First-principles data

At the r²SCAN level, monoclinic Pd$_{2}$AsPBr$_{2}$ [#4] (remark: doubtful: it includes the strain energy of another functional's geometry) shows an energy of formation of -0.25 eV per atom.
According to PET-OMAD-S (machine-learned potential), trigonal ordered Ta$_{0.5}$Nb$_{0.5}$SiC$_{2}$ [#156] (2:2 superlattice) has an energy of formation of 0.09 eV per atom.
According to PBE+D3(BJ), a sheet of PtO2 (two layers, turned 180°, O over a deeper O) has a theoretical band gap of 1.52 eV.
At the PW91 level, tetragonal ordered PbSe$_{0.5}$S$_{0.5}$ [#123] (1:1 superlattice) shows a volume of 28.4 Å³ per atom.
According to RPBE+D3, tetragonal ordered Al$_{0.5}$Ga$_{0.5}$P$_{0.5}$As$_{0.25}$Sb$_{0.25}$ [#81] (2:2 superlattice) has a hole mass (harmonic mean over directions) of 0.216 m_e.
At the MACE-MPA-0 (machine-learned potential) level, trigonal InGaNAs [#156] shows an energy of formation of -0.11 eV per atom.
At the PET-MAD-S 1.6 (machine-learned potential) level, orthorhombic ZnTiCSe [#25] shows an energy of formation of -0.35 eV per atom.
At the TPSS level, Sn [P6/mmm] shows a density of states within about 0.4 eV of the Fermi level of 0.502 states/eV per atom.